DFT results

formula	symmetry	case	theory	result
ordered AlSe₀.₇₅S₀.₂₅	-	two-dimensional structure	PBEsol	formation energy from the elements -0.71 eV atom⁻¹
Sn₂NiCo	Pmc2₁, No. 26	in the unit cell of CoNiGe₂	LDA	DOS within ~0.2 eV of E_F 0.321 states/eV per atom